DFT results

Calculations on MgTa<sub>2</sub>Co<sub>3</sub>Sb<sub>3</sub> (#9) with r²SCAN shifted to the HSE06 gap yield a refractive index at 589 nm at 16° to the c axis of 5.39, a refractive index at 589 nm for light polarized along b of 5.45 and an index of refraction at 589 nm along a principal axis tilted 36° from a of 5.53.

Calculations on KGe2Cl5 (I4/mcm) with r²SCAN+rVV10 shifted to the HSE06 gap yield an ordinary index n<sub>o</sub> at 589 nm (E ⊥ c) of 2.11 and an index of refraction along c at a wavelength of 589 nm of 2.03.

Calculations on La<sub>5</sub>O<sub>4</sub>(TeO<sub>3</sub>)<sub>2</sub>Br<sub>3</sub> (#12) with r²SCAN shifted to the HSE06 gap yield a refractive index at 589 nm at 22° to the c axis of 2.00, a refractive index at 589 nm for light polarized along b of 2.06 and an index of refraction at 589 nm along a principal axis tilted 18° from a of 2.09.

Calculations on Li<sub>2</sub>AcRhH<sub>8</sub> (#164) with r²SCAN shifted to the HSE06 gap yield an ordinary index n<sub>o</sub> at 589 nm (E ⊥ c) of 2.23 and an index of refraction along c at a wavelength of 589 nm of 2.29.

With r²SCAN+rVV10 shifted to the HSE06 gap, we obtain for C<sub>10</sub>H<sub>12</sub>ClNO<sub>3</sub> (#4) a refractive index at 589 nm for light polarized along b of 1.61, a refractive index at 589 nm at 34° to the c axis of 1.70 and an index of refraction at 589 nm along a principal axis tilted 40° from a of 1.85.

With r²SCAN+rVV10 shifted to the HSE06 gap, we obtain for C<sub>12</sub>H<sub>12</sub>BrNO<sub>5</sub> (#4) an index of refraction at 589 nm for light polarized perpendicular to the ab-plane of 1.68, a refractive index at 589 nm for light polarized along b of 1.84 and a refractive index along the a axis at 589 nm of 2.20.

With r²SCAN shifted to the HSE06 gap with spin–orbit coupling, we obtain for Hg<sub>2</sub>GeTe<sub>4</sub> (#82) an ordinary index n<sub>o</sub> at 589 nm (E ⊥ c) of 3.98 and an index of refraction along c at a wavelength of 589 nm of 3.90.

Calculations on C16H22N8NiO10 (P-1) with r²SCAN+rVV10 shifted to the HSE06 gap yield a refractive index at 589 nm for light polarized at 27° to b of 1.50, an index of refraction at 589 nm along a principal axis tilted 38° from a of 1.80 and a refractive index at 589 nm at 35° to the c axis of 1.96.

With r²SCAN shifted to the HSE06 gap, we obtain for TlFe2Se2 (Cmcm) a refractive index along the a axis at 589 nm of 4.47, a refractive index at 589 nm for light polarized along b of 3.75 and an index of refraction along c at a wavelength of 589 nm of 3.23.

With r²SCAN shifted to the HSE06 gap, we obtain for HgNb<sub>2</sub>O<sub>6</sub> (#12) a refractive index at 589 nm for light polarized along b of 2.11, a refractive index at 589 nm at 25° to the c axis of 2.21 and an index of refraction at 589 nm along a principal axis tilted 47° from a of 2.31.

With r²SCAN shifted to the HSE06 gap, we obtain for BaAgMgF<sub>7</sub> (#14) an index of refraction at 589 nm along a principal axis tilted 19° from a of 1.75, a refractive index at 589 nm for light polarized along b of 1.80 and a refractive index at 589 nm at 22° to the c axis of 1.82.

Calculations on K<sub>2</sub>YNpSe<sub>4</sub> (#10) with r²SCAN+rVV10 shifted to the HSE06 gap yield a n (λ = 589 nm, E nearly ⊥ ab) of 2.33, an index of refraction at 589 nm along a principal axis tilted 4° from a of 2.69 and a refractive index at 589 nm for light polarized along b of 2.80.